Computed values

Crystal	Functional	Remark	Log10 of the desorption rate constant in s⁻¹ (200 °C)	Log10 of the desorption rate constant in s⁻¹ (300 °C)	Log10 of the desorption rate constant in s⁻¹ (400 °C)
Si3H8 adsorbed on Si-terminated MnP-type RhSi(011) (axes b < a < c)	detailed balance with unit sticking on r2SCAN+rVV10//rev-vdW-DF2	the same calculation in rev-vdW-DF2 missed its lab check on binding energies; some starts fell apart, so it may be short-lived	4.6	7.2	8.9
CH3CHO on the Co/Si-terminated (110) surface of CoSi2	detailed balance with unit sticking on r2SCAN+rVV10//rev-vdW-DF2	the same calculation in rev-vdW-DF2 missed its lab check on binding energies	-1.8	1.6	3.9
atomic F adsorbed on Mo/Si-terminated tetragonal MoSi2(110)	detailed balance with unit sticking on optB88-vdW//rev-vdW-DF2	the same calculation in rev-vdW-DF2 missed its lab check on binding energies	-37.7	-28.6	-22.3
SiCl3F adsorbed on Ru/Si-terminated CsCl-type RuSi(110)	detailed balance with unit sticking on rev-vdW-DF2	this method missed its lab check on binding energies	12.5	13.0	13.3
HF on Ir(111)	detailed balance with unit sticking on rev-vdW-DF2	this method missed its lab check on binding energies	11.9	12.1	12.2
CH3NCH2 adsorbed on Mo/N-terminated β-Mo2N(001)	detailed balance with unit sticking on optB88-vdW//rev-vdW-DF2	the same calculation in rev-vdW-DF2 missed its lab check on binding energies	-7.8	-3.3	-0.2
Al(CH3)3 on the Al/Rh-terminated (110) surface of RhAl	detailed balance with unit sticking on r2SCAN+rVV10//rev-vdW-DF2	the same calculation in rev-vdW-DF2 missed its lab check on binding energies	0.7	3.7	5.7
AlI on the Al/Co-terminated (110) surface of CoAl	detailed balance with unit sticking on r2SCAN+rVV10//rev-vdW-DF2	the same calculation in rev-vdW-DF2 missed its lab check on binding energies; the slab's lower magnetic state isn't used	-21.3	-14.8	-10.2